Task: estimate the harmonic transition-state theory on r²SCAN+rVV10//rev-vdW-DF2 result for the reaction HfI4* → HfI3* + I* on Hf/N-terminated HfN(100) (remark: the same calculation in rev-vdW-DF2 missed its lab check on barriers).
Answer: log10 k_fwd (s⁻¹) at 200 °C 6.5, log10 k_fwd (s⁻¹) at 300 °C 7.6, log10 k_fwd (s⁻¹) at 400 °C 8.4, log10 kb (s⁻¹ per site, unit coverages) at 300 °C 9.6 and log10 of the reactive sticking coefficient at 300 °C 0.0

Q: What does r²SCAN+rVV10//rev-vdW-DF2 give for Rh(CH2CHCH2)(CO)2* → Rh(CH2CHCH2)(CO)* + CO* on Al(CH3)-precovered (4.0 nm⁻²) Al/Rh-terminated RhAl(110) (1.01 nm² cell) (remark: the same calculation in rev-vdW-DF2 missed its lab check on clean surfaces' barriers)?
A: The reverse activation energy relative to the separately adsorbed products is 0.94 eV, the saddle-point energy with respect to the gaseous reactant is -2.80 eV and the ΔΔE_TS (covered − clean, each vs. gas phase) is 0.25 eV.

Task: estimate the DFT-HSE06 result for Ca on Al's site next to a vacancy of O in α-Al2O3 (R-3c) (charge +2, spin 1/2, about C1 symmetry, nucleus: O with 3 Al at 1.89 to 2.02 Å and 1 Ca at 2.78 Å, with the most spin).
Answer: ¹⁷O A-tensor eigenvalue of smallest magnitude 69.3 MHz, intermediate-magnitude principal value of the ¹⁷O hyperfine tensor 69.5 MHz, ¹⁷O principal hyperfine coupling constant (largest in magnitude) -293 MHz and core contribution to the ¹⁷O Fermi contact term 102 MHz

Task: estimate the r²SCAN+rVV10 result for the reaction Mg(C5H5)2(g) → MgC5H5* + C5H5* (dissociative adsorption; MgC5H5 goes to the Ga atom and C5H5 to the N atom) at two bonded surface atoms (bare Ga and bare N) on clean GaN(11-20) (1.14 nm² cell) (remark: not checked against measurements).
Answer: E_ads before reaction (negative = bound) -1.50 eV

Q: What does HSEsol give for the (Sn(Hf) + Y(Hf)) complex in baddeleyite-type hafnium oxide (in its lowest form at each charge) (remark: not checked against measurements)?
A: The relaxation volume ΔV_rel of the -1 charge state, Fermi energy at the valence band edge is 8.8 Å^3, the relaxation volume for q = -1, EF at the CBM is 7.0 Å^3, the linear strain dependence of the formation energy under in-plane biaxial tension on (001), defect charge -1, Fermi level pinned at the valence band edge is -116 meV/% and the strain derivative of the defect formation energy under uniaxial tension along [100], charge state -1, Fermi level at the VBM is -90 meV/%.

Q: What does DFT-HSE06 give for B on Si's site next to N on O's site in Si2N2O (Cmc21) (charge +1, spin 1/2, about C1 symmetry, nucleus: N with 3 Si at 1.66 to 1.75 Å, 2.99 Å from the atom with the most spin)?
A: The isotropic hyperfine parameter A_iso of ¹⁴N is 1.45 MHz, the axial part b of the ¹⁴N hyperfine interaction (A∥ = a_iso + 2b) is 0.86 MHz, the quadrupolar coupling constant CQ for nitrogen-14 is -2.15 MHz, the asymmetry parameter η is 0.15, the Voronoi spin population of the atom is 0.013 electrons and the local s-channel spin population (PAW-sphere projection) is 0.001 electrons.

Q: What does HISS give for a C(O) center in A-type lanthanum oxide (net spin 1 μB at charge -1 and 0 μB at charge -2) (remark: the host also self-traps holes; such values missed their lab check)?
A: The vertical transition energy for radiative hole capture, initial charge state -2 is 3.60 eV and the vertical photoionization energy for hole emission from charge state -1 is 5.13 eV.

Q: What does PBEsol on HSE06 geometries give for an Ir(Zr) center in monoclinic zirconia (P21/c, no. 14) (charge -2, spin 1/2, about C1 symmetry, nucleus: Zr with 7 O at 2.05 to 2.22 Å, 3.58 Å from the atom with the most spin) (remark: this charge is never the stable one)?
A: The Voronoi spin population of the atom is 0.003 electrons.

Task: estimate the optB88-vdW//rev-vdW-DF2 result for Cp abstraction from adsorbed AlCpCl2, giving adsorbed AlCl2 and adsorbed Cp, on Al/Ru-terminated RuAl(110) (remark: the same calculation in rev-vdW-DF2 missed its lab check).
Answer: saddle-point energy with respect to the gaseous reactant -2.84 eV

Q: What does harmonic transition-state theory on rev-vdW-DF2 give for Si3H8(ads) → SiH3SiH2(ads) + SiH3(ads) on CoSi2(111) (Si termination, Cl precoverage 9.0 nm⁻²) (1.12 nm² cell) (remark: this method missed its lab check on clean surfaces' barriers; the layer rearranges into a higher form than its reference, and a lower one may exist; an adsorbed state may be short-lived; the surface itself rearranges; may include a further rebuilding of the surface; only an estimate, as no saddle converged)?
A: The log10 kb (s⁻¹ per site, unit coverages) at 300 °C is 5.2.

Q: What does r²SCAN ΔSCF on r²SCAN+rVV10 geometries give for a Zn atom (in C2H5Zn; bonded to C, and to 2 Cl of the surface) of reacted ZnEt2 (split into C2H5ClZn (with Cl from the slab, on Cl) and C2H5 (on Ge)) on chlorine-passivated Si0.5Ge0.5(100)-2×1 surface (one Cl on each dimer atom) (coverage 0.82 per nm²) (remark: not checked against measurements; one random arrangement of the alloy; other products may be lower)?
A: The Zn 2p3/2 CLS relative to Zn with 2 C neighbors in gaseous Zn(C2H5)2 is -0.43 eV, the initial-state part of the Zn 2p3/2 shift (relative to Zn bonded to 2 C in gaseous ZnEt2) is 1.10 eV and the final-state (screening) part of the Zn 2p3/2 shift (relative to Zn bonded to 2 C in gaseous ZnEt2) is -1.53 eV.

Task: estimate the DFT-r2SCAN result for Rh interstitial in a-GeSe2 (charge 0, mean over cells' lowest sites) (remark: a learned potential made the glass; the guest binds to a flaw of the glass in some cells; an electronic state is unsure).
Answer: Bader charge of Rh 0.11 e and total spin moment M_tot 1 μB

Task: estimate the r²SCAN+rVV10 result for the band of the O-H stretch of OH bonded to Ga (one mode per cell) at the reacting site before the step O-H* + O-SiH3* → (O)2SiH2* + H2 (earlier: SiH3(NiPr2) binds at O-H and loses NiPr2 as HNiPr2) on amorphous InGaZnO4 surface model (OH coverage = 6.9 nm⁻²) (1.2 nm² cell) (remark: not checked against measurements; one small patch, and a learned potential made the glass).
Answer: infrared band strength per cell for out-of-plane polarisation 4.7 km/mol

Q: What does optB88-vdW//rev-vdW-DF2 give for Cu(hfac)(cod) adsorbed on Al-terminated θ-CuAl2(001) precovered with 21.9 Cu per nm² (1.83 nm² cell, cod: 1,5-cyclooctadiene, hfac: hexafluoroacetylacetonate) (remark: the same calculation in rev-vdW-DF2 missed its lab check on clean surfaces; the surface itself rearranges; the layer rearranges into a lower form than its reference; an adsorbed state may be short-lived; it may split as it lands; a bond is so stretched that an adsorbate may be little more than its pieces; the layer is metastable; the clean surface was searched harder than the layer)?
A: The coverage-induced change in adsorption energy from the clean surface (positive if weaker) is 1.08 eV.

Task: estimate the PBE0-D3(BJ)/SMD//B3LYP-D4 result for the SiH2(SiH3)-SiH3 + HO2⁻ reaction in water (Si–Si bond oxidation, silicon cluster model) (4 further explicit waters, etchant at 1 mol/L, multistep oxidation) (remark: this method missed its lab check).
Answer: activation free energy at 25 °C (largest rise from the reactants or any earlier minimum) 50.8 kJ mol⁻¹ and base-10 logarithm of the per-bond Eyring rate in s⁻¹ at 25 °C and an etchant concentration of 1 mol L⁻¹ 3.9

Q: What does binary-encounter-Bethe (BEB) theory on Hartree-Fock orbitals with an ωB97M-V threshold give for gaseous TeI2 (name: tellurium diiodide) (remark: this method missed its lab check)?
A: The peak electron-impact total ionization cross section (TICS) is 15.6 Å².